Q: What does RPBE energies in a Boltzmann average over cells with 0 to 3 CO give for Pt$_{3}$Ge/Ru(0001) (ε = −1.5%, T = 250 °C)?
A: The CO surface coverage is 0.00 ML.

Task: estimate the RPBE energies in a Boltzmann average over cells with 0 to 3 CO result for the Rh$_{3}$Cu/Rh(111) surface (T = 170 °C).
Answer: CO surface coverage 0.50 ML

Q: What does RPBE energies in a Boltzmann average over cells with 0 to 3 CO give for −2%-strained Ru/Re(0001) at 100 °C?
A: The CO surface coverage is 0.26 ML.